At the r2SCAN + T-matrix and Boltzmann transport level, Cd on Ga's site in β-Ga2O3 [C2/m] (octahedral Ga site, charge -1, no free-carrier scattering, averaged over directions) (remark: this method missed its lab check on dopants that give free carriers; the defect's scattering is probably a little low) shows a κ_L at 300 K with 1 × 10¹⁷ defects/cm³ of 18.7 W/mK, a lattice component of the thermal conductivity at 300 K with 1 × 10¹⁸ defects per cm³ of 18.7 W/mK, a κ_lat(300 K) at a defect concentration of 1×10¹⁹ cm⁻³ of 18.2 W/mK, a phononic thermal conductivity at 300 K with 1 × 10²⁰ defects per cubic centimeter of 15.2 W/mK and a lattice thermal conductivity (LTC) with 1 × 10^21 defects/cm^3 at T = 300 K of 8.98 W/mK. At the HSE06 (partly with r2SCAN force constants) + T-matrix and Boltzmann transport level, a W-for-Ge substitution in zinc blende Ge0.5Si0.5 (modeled as ordered, q = -2 defects at 1E20/cm³, no phonon scattering by electrons or holes) (remark: the same calculation in r2SCAN missed its lab check on dopants that give free carriers; from a small supercell, whose images affect the defect strongly; the real, disordered material conducts heat much less well) shows a LTC at 300 K with a 20 nm boundary MFP of 7.43 W/mK, a LTC at 300 K with a 100 nm boundary MFP of 14.5 W/mK and a LTC at 300 K with a 1000 nm boundary MFP of 24.8 W/mK. According to HSE06 (partly with r2SCAN force constants) + T-matrix and Boltzmann transport, a W-for-Si substitution in 3C-silicon carbide (q = +1, S = 1/2, no scattering by free electrons or holes) (remark: the same calculation in r2SCAN missed its lab check on dopants that give free carriers; the defect's scattering is probably a little low; leaves out scattering by the defect's spin or reorientation; rough, as it's largely extrapolated to long waves; from a small supercell, whose images affect the defect strongly; the force constants are rough) has a lattice thermal conductivity (LTC) with 1 × 10^21 defects/cm^3 at T = 300 K of 43.2 W/mK. According to HSE06 (partly with r2SCAN force constants) + T-matrix and Boltzmann transport, an interstitial Fe atom in beta-silicon nitride [#176] (neutral defect with 2 unpaired electrons, concentration 1 × 10²⁰ cm⁻³) (remark: the same calculation in r2SCAN missed its lab check; leaves out scattering by the defect's spin or reorientation; may not be converged in the phonon mesh; this method makes the pure crystal's conductivity far too high) has a phonon thermal conductivity normal to the c-axis at 300 K of 86.2 W/mK and a phonon thermal conductivity parallel to the c-axis at T = 300 K of 191 W/mK. According to HSE06 (partly with r2SCAN force constants) + T-matrix and Boltzmann transport, Nb on In's site in zinc-blende InAs [F-43m] (charge +1, 1 unpaired electron, no free-carrier scattering, 1e20 defects/cm³) (remark: the same calculation in r2SCAN missed its lab check on dopants that give free carriers; the defect's scattering is probably a little low; leaves out scattering by the defect's spin or reorientation; from a small supercell, whose images affect the defect strongly) has a LTC at 300 K with the defect modelled solely by changes in interatomic force constants of 17.1 W/mK. According to PBEsol (partly with r2SCAN force constants) + T-matrix and Boltzmann transport, B on Zn's site in ZnTe [F-43m] (charge +1, no free-carrier scattering, 1e20 defects/cm³) (remark: the same calculation in r2SCAN missed its lab check on dopants that give free carriers) has a lattice thermal conductivity at 300 K with defect scattering from the mass difference only of 19.8 W/mK. According to r2SCAN + T-matrix and Boltzmann transport, a Mn-for-Ga substitution in indium gallium zinc oxide (ZnInGaO4) [#160] (1 × 10²⁰ neutral defects per cm³, each with 4 unpaired electrons, ordered configuration, averaged over crystal directions) (remark: this method missed its lab check; leaves out scattering by the defect's spin or reorientation; the real, disordered material conducts heat much less well) has a lattice thermal conductivity at 300 K with defect scattering from the mass difference only of 23.9 W/mK and a LTC at 300 K with the defect modelled solely by changes in interatomic force constants of 23.1 W/mK. At the PBEsol (partly with r2SCAN force constants) + T-matrix and Boltzmann transport level, an interstitial Ti atom in boron nitride (BN) [#216] (charge state q = 0) (remark: the same calculation in r2SCAN missed its lab check; from a small supercell, whose images affect the defect strongly) shows a κ_L at 300 K with 1 × 10¹⁷ defects/cm³ of 864 W/mK, a lattice component of the thermal conductivity at 300 K with 1 × 10¹⁸ defects per cm³ of 829 W/mK, a κ_lat(300 K) at a defect concentration of 1×10¹⁹ cm⁻³ of 633 W/mK, a phononic thermal conductivity at 300 K with 1 × 10²⁰ defects per cubic centimeter of 283 W/mK and a lattice thermal conductivity (LTC) with 1 × 10^21 defects/cm^3 at T = 300 K of 93.8 W/mK. According to PBEsol (partly with r2SCAN force constants) + T-matrix and Boltzmann transport, an As-for-O substitution in c-indium oxide (relaxed off-site As, interstitial–vacancy-like configuration, defect charge +3, excluding scattering by free electrons and holes) (remark: the same calculation in r2SCAN missed its lab check on dopants that give free carriers; the defect's scattering is probably a little low) has a κ_L at 300 K with 1 × 10¹⁷ defects/cm³ of 12.8 W/mK, a lattice component of the thermal conductivity at 300 K with 1 × 10¹⁸ defects per cm³ of 12.6 W/mK, a κ_lat(300 K) at a defect concentration of 1×10¹⁹ cm⁻³ of 11.2 W/mK and a phononic thermal conductivity at 300 K with 1 × 10²⁰ defects per cubic centimeter of 6.97 W/mK. At the HSE06 (partly with r2SCAN force constants) + T-matrix and Boltzmann transport level, an interstitial Mg atom in monoclinic hafnium oxide [#14] (direction-averaged, q = +2, n_def = 1e20 cm⁻³, carrier-phonon scattering not included) (remark: the same calculation in r2SCAN missed its lab check on dopants that give free carriers; the defect's scattering is probably a little low; the host's anharmonic force constants fit less well than usual) shows a LTC at 300 K with a 20 nm boundary MFP of 4.59 W/mK, a LTC at 300 K with a 100 nm boundary MFP of 6.85 W/mK and a LTC at 300 K with a 1000 nm boundary MFP of 9.50 W/mK. At the HSE06 (partly with r2SCAN force constants) + T-matrix and Boltzmann transport level, an interstitial B atom in silicon (Si) (q = -1, defect density 1×10²⁰ cm⁻³, without phonon-carrier scattering) (remark: the same calculation in r2SCAN missed its lab check on dopants that give free carriers; rough, as its electronic state depends on the k-points) shows a κ_lat at 300 K with defect-induced IFC changes alone (defect mass set to zero) of 79.7 W/mK. At the HSE06 (partly with r2SCAN force constants) + T-matrix and Boltzmann transport level, a B-for-N substitution in gallium nitride (GaN) (charge state -1, 1 unpaired electron, free-carrier scattering neglected, defect concentration 1×10²⁰ cm⁻³, directionally averaged) (remark: the same calculation in r2SCAN missed its lab check on dopants that give free carriers; the defect's scattering is probably a little low; leaves out scattering by the defect's spin or reorientation; the change in the bonds probably reaches beyond the atoms calculated; from a small supercell, whose images affect the defect strongly) shows a LTC at 300 K with the defect modelled solely by changes in interatomic force constants of 92.9 W/mK.